PBEsol+DMFT gives BaCo2Cl6 (space group P-31m) a largest long-lived d-shell local moment in the paramagnetic state of 2.877 Bohr magnetons and a largest unscreened (instantaneous) d-shell local moment of 2.899 Bohr magnetons.

PBEsol+DMFT gives Pt4CoAl5 (space group P4/mmm) a largest long-lived d-shell local moment in the paramagnetic state of 0.405 Bohr magnetons, a largest unscreened (instantaneous) d-shell local moment of 1.353 Bohr magnetons and a quasiparticle mass renormalization of 1.323.

PBEsol+DMFT gives CrSi (space group P21/c) a largest long-lived d-shell local moment in the paramagnetic state of 0.332 Bohr magnetons, a largest unscreened (instantaneous) d-shell local moment of 1.975 Bohr magnetons and a quasiparticle mass renormalization of 1.371.

PBEsol+DMFT predicts that V3IrN (space group Pm-3m) (on the lattice of Fe3IrN) has a largest long-lived d-shell local moment in the paramagnetic state of 0.184 Bohr magnetons, a largest unscreened (instantaneous) d-shell local moment of 1.804 Bohr magnetons and a quasiparticle mass renormalization of 1.267.

PBEsol+DMFT predicts that Co4Rh (space group I4/m, #87) (at 4 GPa) has a largest long-lived d-shell local moment in the paramagnetic state of 0.649 Bohr magnetons, a largest unscreened (instantaneous) d-shell local moment of 1.607 Bohr magnetons and a quasiparticle mass renormalization of 1.991.

PBEsol+DMFT predicts that Zr2TiPt4Si4 (space group Immm) (-2.4% uniaxial strain along [010]) has a largest long-lived d-shell local moment in the paramagnetic state of 0.205 Bohr magnetons, a largest unscreened (instantaneous) d-shell local moment of 1.626 Bohr magnetons and a quasiparticle mass renormalization of 1.096.

PBEsol+DMFT gives RhSeBr (space group P3m1) a largest long-lived d-shell local moment in the paramagnetic state of 0.000 Bohr magnetons and a largest unscreened (instantaneous) d-shell local moment of 1.189 Bohr magnetons.

PBEsol+DMFT gives Nb4W5 (space group I4/mmm) (+1.2% uniaxial strain along [110]) a largest long-lived d-shell local moment in the paramagnetic state of 0.068 Bohr magnetons, a largest unscreened (instantaneous) d-shell local moment of 1.715 Bohr magnetons and a quasiparticle mass renormalization of 1.044.

PBEsol+DMFT predicts that CsCrTe2 (space group R3m) (+1% biaxial strain in the (0001) plane, other dimensions held) has a largest long-lived d-shell local moment in the paramagnetic state of 3.418 Bohr magnetons and a largest unscreened (instantaneous) d-shell local moment of 3.612 Bohr magnetons.

PBEsol+DMFT predicts that Ca2MgRhO6 (space group R-3) (remark: not the ground state) has a largest long-lived d-shell local moment in the paramagnetic state of 1.492 Bohr magnetons and a largest unscreened (instantaneous) d-shell local moment of 2.046 Bohr magnetons.

PBEsol+DMFT predicts that Mn3Si (space group Fm-3m) has a largest long-lived d-shell local moment in the paramagnetic state of 2.217 Bohr magnetons and a largest unscreened (instantaneous) d-shell local moment of 2.695 Bohr magnetons.

PBEsol+DMFT gives TiMoCo4Ag2 (space group P-4m2, #115) a largest long-lived d-shell local moment in the paramagnetic state of 0.192 Bohr magnetons, a largest unscreened (instantaneous) d-shell local moment of 1.806 Bohr magnetons and a quasiparticle mass renormalization of 1.363.